First-principles data

LiZnCl3 (Cmc21), 2D form, 3 layers by LDA => reciprocal of the direction-averaged inverse hole effective mass 3.138 m_0
Y2Pt5Si2 (P4/mmm), neutral Y-site vacancy (V_Y) (12-fold site), 36-atom cell by r2SCAN => average nearest-neighbor outward relaxation at the defect site -0.062 angstrom, maximum displacement of a host atom from its unrelaxed position 0.071 angstrom
Ca2Cu2PAs (P-6m2), (11-20) surface, 6.1 Å film by r2SCAN => computed direct gap Eg,dir 0.669 eV
CdO, (110)-oriented film, about 11 Å thick by HSE06 (remark: doubtful: this k-mesh is coarse for a metal) => E_vac − E_CBM 4.12 eV
CaMg5Se6 (C2/m), (010) surface, 11.7 Å film by r2SCAN => E_vac − E_CBM 3.71 eV
CaF2 (Fm-3m), Hf substituting for Ca, 1 in 8 by r2SCAN => computed widest gap in the density of states around EF 7.307 eV, computed energy gap between occupied and unoccupied states 0.249 eV [lab value: undoped CaF2 (Fm-3m): band gap 12.6 eV]
InS (Pnnm), Ti substituting for In (Ti_In), 25% Ti by HSE06 (remark: doubtful) => computed widest gap in the density of states around EF 0.889 eV [lab value: undoped InS (orthorhombic, Pnnm): band gap 1.9 eV]
YNiGa (Pnma), neutral Ga vacancy, 24-atom cell, from the pure elements by PBEsol => formation energy 2.42 eV
TiCoGe (P31m), Mo substituting for Ge (next to 3 Co and 6 Ti), 1 in 9 by LDA => electronic density of states near the Fermi level (within about 0.4 eV) 0.854 states/eV per atom, net spin magnetic moment per cell 0.007 Bohr magnetons, highest spin moment of any atom 0.001 Bohr magnetons
HfTi2Al4 (I4/mmm) by r2SCAN => E_f -0.44 eV atom⁻¹
CaY2O2 (I4/mmm), (100) surface, 7.8 Å film by LDA (remark: doubtful: it includes the strain energy of another functional's geometry) => E_surf 0.89 J/m^2
Heusler MnNi2Sb, neutral Sb-site vacancy (V_Sb), 32-atom cell by r2SCAN (remark: doubtful) => net spin magnetic moment per cell 35.28 Bohr magnetons
Ge2N2O (Cmc21), Au substituting for Ge (Au_Ge), 1 in 12 by r²SCAN+rVV10 => net spin magnetic moment per cell 1 Bohr magnetons, highest spin moment of any atom 0.272 Bohr magnetons
ZnCrAlS4 (Imma) by r2SCAN => highest spin moment of any atom 2.872 Bohr magnetons
Al2VO5 (Cmcm), (010) surface, 9.3 Å film by vdW-DF-cx => net magnetization 0.12 Bohr magnetons per atom
Na2AgPO4 (I-42m), neutral P-site vacancy (V_P), 32-atom cell by r2SCAN (remark: doubtful: the result may have an error that comes from the set-up or the analysis) => average nearest-neighbor outward relaxation at the defect site -0.389 angstrom
Mg5Ag4Zn (P4/mmm) by AM05 (remark: doubtful) => electronic density of states near the Fermi level (within about 0.4 eV) 0.275 states/eV per atom
β-CaB2H8 (P42/m), Y substituting for Ca (Y_Ca), 1 in 4 by PBEsol => substitution energy 1.38 eV
CrSeI (P21/m), 2D form, 1 layer by HSE12s => net magnetization 1.00 Bohr magnetons per atom
MoRu6Al5 (Immm) by PBEsol (remark: without LO-TO splitting) => highest optical phonon frequency at Γ 357 cm⁻¹
Cd5SeTe4 (Imm2), (100) surface, 9.1 Å film by HISS => E_vac − E_CBM 3.67 eV
Mg6S5Te (C222) by PBEsol (remark: doubtful) => reciprocal of the direction-averaged inverse hole effective mass 1.001 m_0
TaNbAgS4 (P3m1), 2D form, 2 layers by HSE06+D3(BJ) => computed bandgap energy 0.00 eV
Zr6C5O (C2/m), (010) surface, 4.9 Å film by r2SCAN => work function 3.39 eV